Formula  Space group  System  Functional  Remark  Result  experimental value
In2SnTe  I-42d  -  r2SCAN+rVV10 with the gap of HSE06, with independent particles  -  imaginary part of the film's refractive index at 365 nm 1.92; 365 nm refractive index (RI) of the film 3.28  -
zinc blende beryllium polonide  F-43m  temperature: 300, mass of: Be, mass: 1.0  Boltzmann equation in r2SCAN, with Be's mass set to 1  -  wave-like tunneling fraction of the lattice thermal conductivity at 300 K from the Boltzmann transport equation in r2SCAN with the mass of one element altered 0.11 %; four-phonon scattering fraction for heat-carrying modes at 300 K from the Boltzmann transport equation with r2SCAN and an altered atomic mass for one element 14.3 %; phonon mean free path at 50% cumulative lattice thermal conductivity at 300 K (BTE, r2SCAN, one element's mass changed) 565.9 nm; κL along a at 300 K (BTE, r2SCAN, one element's mass modified) 164.28 W m-1 K-1; b-axis lattice thermal conductivity at 300 K (BTE, r2SCAN) with the atomic mass of one element changed 164.28 W m-1 K-1; κL along c at 300 K (r2SCAN BTE, mass of one atomic species changed) 164.28 W m-1 K-1  -
3R-CaGe2  R-3m  -  r²SCAN  -  enthalpy of formation -0.6 eV atom⁻¹  -
columbite titanium dioxide  -  -  r2SCANh  without LO-TO splitting  ω_max(Γ) 840 cm-1  TiO2 (rutile, P42/mnm): highest zone-centre phonon = 826 cm⁻¹ (single crystal, B2g mode)
VPt8  I4/mmm  -  r²SCAN  the magnetic order is undecided  largest atomic magnetic moment 0.58 μB; magnetization 0.01 T; magnitude of the spin polarization at the Fermi level 13 %; energy change from FM to the most stable non-FM ordering 2 meV per magnetic atom  -
Sr2CaLa2Ti3O12  P1  -  r²SCAN  -  net magnetic moment μ 0.0 μB/atom  -
Ca3SbP  Pm-3m  -  r2SCAN+rVV10  -  mass density 2.95 g/cc; ΔE vs. competing phases 123 meV per atom; E_coh 3.76 eV atom⁻¹  -
Ag2BeSnTe4  I-4  temperature: 300  Boltzmann equation in r2SCAN+rVV10  -  average κL at 300 K (BTE, r2SCAN) 1.65 W m-1 K-1; lattice thermal conductivity along the least conductive direction at 300 K (dispersion-corrected r2SCAN) 1.53 W m-1 K-1; ratio of the largest to the smallest principal lattice thermal conductivity at 300 K in r2SCAN with van der Waals interactions 1.12; average frequency-normalised phonon broadening at 300 K from r2SCAN including dispersion interactions 3.0 %; relative coherence contribution to the lattice thermal conductivity at 300 K (BTE, r2SCAN) 4.63 %  -
NiIr3Si2  P-4m2  -  r²SCAN  -  minimum Grüneisen parameter of zone-center modes above 50 cm⁻¹ 1.43; Grüneisen parameter γ of the highest Γ-point mode 1.94; pressure coefficient dν/dP of the highest optical mode at Γ 3.21 cm⁻¹ per GPa; ω_max(Γ) without LO-TO splitting 411 cm-1; dω/dP of the highest Raman-active mode 3.21 cm⁻¹ per GPa; B (hydrostatic compression) 248 GPa  -
Ca3Ga2Si3O12 garnet  -  -  an independent-particle absorption spectrum (r2SCAN, shifted to HSE06's gap)  -  index of refraction at λ = 589 nm (if hν is below the direct bandgap) 1.76; calculated absorption onset offset E_onset − Eg 0.60 eV; refractive-index anisotropy at 589 nm 0.000; real refractive index (589 nm) 1.763  refractive index = 1.771 (at 589 nm)
Mg2Al2Te2Se3  P-3m1  -  full matrix elements in PBEsol, on HSE06's bands  -  hole mobility μh (full matrix elements) 20 cm²/Vs  -
LaOSe  Cmce  -  HSE06+D3  -  enthalpy of formation -2.8 eV atom⁻¹  -
Ca2SnO4  Pbam  -  r²SCAN  -  electronic part of the relative permittivity (εel) 3.66; frequency of the softest optical mode at the Brillouin-zone center 107 cm-1; highest Γ-point phonon frequency including LO–TO splitting 654 cm-1; lowest polar transverse optical phonon frequency ωTO 114 cm-1; static birefringence 0.323  -
ordered Mg0.25Hg0.25Zn0.5S  I-42m  (110)-oriented surface  r2SCAN+rVV10  -  surface energy σ 0.6 J/m^2  -
Mg4Ta6O19  I23  -  r2SCAN+rVV10  -  calculated E_gap 3.5 eV  -
Rb2CdSnS4  I-42m  (110)-oriented surface  r²SCAN  may be polar  surface energy σ 1.0 J/m^2  -